Compound; System; Theory; Result
vacancy-compensated Ba-doped HfO2 in the antipolar Pbca structure, 3.12% Ba on cation sites, 1.56% V_O on O sites; Hf31BaO63 SQS supercell, one configuration, matched to the polar phase's (111) plane at -3% biaxial strain, own lowest-energy orientation; r²SCAN+rVV10; "mean Bader charge of Ba 1.52 e; mean Bader charge of Hf 2.72 e; mean Bader charge of O -1.36 e"
polar orthorhombic ZrO2 (space group 29) with cation-site Ba at 3.12% and compensating O vacancies on 1.56% of the O sublattice; Zr31BaO63 SQS supercell, one configuration, matched to the polar phase's (001) plane at +3% biaxial strain, own lowest-energy orientation; r²SCAN+rVV10; "mean Bader charge of Ba 1.54 e; mean Bader charge of Zr 2.68 e; mean Bader charge of O -1.34 e"